At the PBEsol level, Sn$_{3}$N$_{4}$ (tin nitride) (Pnma, #62) shows a V/N of 12.7 Å³/atom.